Calculated properties

When one Cl atom replacing one O atom in amorphous In-Zn oxide (In:Zn atomic ratio 5:1) is calculated with HSE06 (remark: a learned potential made the glass; not checked against measurements; some sites trap no further electrons; some of its traps are shallow in r2SCAN, and may ionise in a larger cell), the standard deviation over sites of the transition level (+1/-1) is 0.42 eV.
When amorphous indium tungsten zinc oxide (In:W:Zn = 3:1:2 in atomic ratio) with interstitial hydrogen is calculated with HSE06 (remark: a learned potential made the glass; not checked against measurements; the RPA puts such levels lower in energy; single trapped electrons weren't searched, and may be lower in hybrids), the standard deviation over sites of the transition level (+1/-1) is 0.24 eV, the standard deviation over sites of the transition level (+1/-1, after any downhill hop at each charge) is 0.25 eV and the standard deviation over sites of the transition level (+1/-1, counting only the hydride at -1) is 0.22 eV.
When amorphous indium gallium zinc oxide (In:Ga:Zn = 2:3:1 in atomic ratio) with interstitial oxygen is calculated with HSE06 (remark: a learned potential made the glass; not checked against measurements, and a related check on crystals missed), the standard deviation over sites of the transition level (0/-2) is 0.21 eV and the standard deviation over sites of the transition level above valence band (0/-2) is 0.22 eV.
We ran HSE06 (relaxed in HSE06) on a single N-for-O substitution in an amorphous oxide with cation composition In:Ga:Zn = 4:1:1 (remark: a learned potential made the glass; not checked against measurements, and a related check on crystals missed) and found that its standard deviation over sites of the transition level (+1/-1) is 0.24 eV and its standard deviation over sites of the transition level above valence band (+1/-1) is 0.26 eV.
We ran r²SCAN on chlorine incorporated in place of oxygen in a low-density amorphous InGaZnO₄ network (mass density 5.24 g/cm³) (remark: a learned potential made the glass; not checked against measurements; some of its traps are shallow in r2SCAN, and may ionise in a larger cell) and found that its standard deviation over sites of the transition level (+1/-1) is 0.19 eV.
We ran HSE06 on interstitial H in amorphous In-Y-O with an In/Y atomic ratio of 5/1 (remark: a learned potential made the glass; not checked against measurements; the RPA puts such levels lower in energy) and found that its standard deviation over sites of the transition level (+1/-1, counting only the hydride at -1) is 0.26 eV.
When substitutional F at the O site in amorphous Ga₂O₃ is calculated with HSE06 (remark: a learned potential made the glass; not checked against measurements), the standard deviation over sites of the transition level (+1/-1) is 0.18 eV.
When an O vacancy holding one H in amorphous Sn-Zn oxide (Sn:Zn = 2:1) is calculated with HSE06 (remark: a learned potential made the glass; not checked against measurements; the RPA puts such levels lower in energy; some of its traps are shallow in r2SCAN, and may ionise in a larger cell; at some sites another trap is over 1 eV lower), the standard deviation over sites of the transition level (+1/-1) is 0.31 eV and the standard deviation over sites of the transition level (+1/-1, after any downhill hop at each charge) is 0.35 eV.